{"formula": "CsTa(PO4)2", "sg": "C2/m, #12", "xc": "r2SCAN", "D_calc [g/cm3]": 4.12, "decomposition energy (negative if stable) [meV/atom]": -26, "E_coh per atom [eV/atom]": 5.87}
{"formula": "Sr3Zr2O7", "sg": "I4/mmm, #139", "xc": "r2SCAN", "D_calc [g/cm3]": 5.16, "decomposition energy (negative if stable) [meV/atom]": 37, "E_coh per atom [eV/atom]": 6.51}
{"formula": "G-phase Nb6Co16Ge7", "xc": "r2SCAN", "D_calc [g/cm3]": 9.09, "decomposition energy (negative if stable) [meV/atom]": 111, "E_coh per atom [eV/atom]": 5.09, "DOS at E_F [per eV per atom]": 0.44}
{"formula": "FeB-type YCu", "xc": "r2SCAN", "D_calc [g/cm3]": 5.89, "decomposition energy (negative if stable) [meV/atom]": -39, "E_coh per atom [eV/atom]": 4.25, "DOS at E_F [per eV per atom]": 0.63}
{"formula": "LiSiBO4", "sg": "I-4", "xc": "r2SCAN", "D_calc [g/cm3]": 2.77, "decomposition energy (negative if stable) [meV/atom]": -8, "E_coh per atom [eV/atom]": 6.17}
{"formula": "SiP4Se8", "sg": "F-43m, #216", "xc": "r2SCAN+rVV10", "D_calc [g/cm3]": 4.31, "decomposition energy (negative if stable) [meV/atom]": 132, "E_coh per atom [eV/atom]": 3.16}
{"formula": "Hf3ZrN", "sg": "C2/m, #12", "xc": "r2SCAN", "D_calc [g/cm3]": 11.34, "decomposition energy (negative if stable) [meV/atom]": 6, "E_coh per atom [eV/atom]": 6.75, "DOS at E_F [per eV per atom]": 0.44}
{"formula": "Ni4Ga3Al", "sg": "Cm, #8", "case": "treated as non-magnetic", "xc": "r2SCAN", "D_calc [g/cm3]": 7.43, "E_coh per atom [eV/atom]": 4.24, "DOS at E_F [per eV per atom]": 0.389}
{"formula": "TmMn6InSn5", "sg": "P-6m2", "xc": "r2SCAN", "D_calc [g/cm3]": 7.98, "decomposition energy (negative if stable) [meV/atom]": -6, "DOS at E_F [per eV per atom]": 0.55}
{"formula": "Sc5Si3", "sg": "P63/mcm, #193", "xc": "r2SCAN", "D_calc [g/cm3]": 3.27, "decomposition energy (negative if stable) [meV/atom]": -89, "E_coh per atom [eV/atom]": 5.07, "DOS at E_F [per eV per atom]": 0.60, "experiment": "density = 3.3 g/cm³ (Mn5Si3 type)"}
{"formula": "NaNbS6", "sg": "Cc", "xc": "r2SCAN+rVV10", "D_calc [g/cm3]": 3.07, "decomposition energy (negative if stable) [meV/atom]": -23, "E_coh per atom [eV/atom]": 4.08}
{"formula": "Nd2Fe15Co2", "sg": "R-3m", "xc": "r2SCAN", "D_calc [g/cm3]": 7.73, "decomposition energy (negative if stable) [meV/atom]": 110, "DOS at E_F [per eV per atom]": 0.64}
{"formula": "Ba2SiSe3S", "sg": "P21, #4", "xc": "r2SCAN+rVV10", "D_calc [g/cm3]": 4.65, "decomposition energy (negative if stable) [meV/atom]": 3, "E_coh per atom [eV/atom]": 4.70}
{"formula": "Pt3In4", "sg": "R-3m, #166", "xc": "r2SCAN", "D_calc [g/cm3]": 11.75, "decomposition energy (negative if stable) [meV/atom]": 62, "E_coh per atom [eV/atom]": 4.36, "DOS at E_F [per eV per atom]": 0.48}
{"formula": "SnTaSe2", "sg": "P-6m2", "xc": "r2SCAN", "D_calc [g/cm3]": 8.02, "decomposition energy (negative if stable) [meV/atom]": 28, "DOS at E_F [per eV per atom]": 0.31}
{"formula": "AlSb", "xc": "r2SCAN+rVV10", "D_calc [g/cm3]": 4.23, "E_coh per atom [eV/atom]": 3.51, "experiment": "density = 4.26 g/cm³ (cubic, 298 K), cohesive energy = 3.6 eV per atom (enthalpy of atomisation)"}